First-principles data

Formula; Space group; Case; experiment; Method; Calculated band gap Eg [eV]
tetragonal SrLa2S2H4; #139; in the SrAc2S2H4 lattice; -; M06-2X; 4.27
monoclinic GaAlNAs; #9; -; -; TM; 1.36
YGaTe3; Cmc21; -; -; HSE06+D3(BJ); 0.98
Mg7S2Se3Te2; R3m; +2% biaxial strain in the (0001) plane; -; HSE06 hybrid DFT; 2.33
PdNi2Ga; P4/mmm; -; -; r2SCAN meta-GGA; 0.00
orthorhombic Sc3ZrTi2Co6; #65; -; -; PBEsol+DMFT; 0.00
triclinic SbBr3; #2; under 2 GPa; -; evGW0@r²SCAN; 3.11
monoclinic Cs2KNa3H4F2; #5; -; -; M06-2X; 5.50
hexagonal ordered Ge0.5Si0.5C; #187; ε = +1.5% along [1-100], all other strain components zero; -; rev-vdW-DF2; 1.38
tetragonal Hf2TaInC; #123; -; -; SG4; 0.00
hexagonal ZnTe; #186; under 2 GPa; "ZnTe (phase not stated) at ambient pressure: band gap 2.26 eV (300 K, direct; zincblende and wurtzite not distinguished)"; DFT-LDA; 1.52
tetragonal Ta3B2; #127; -; -; DFT (PBEsol); 0.00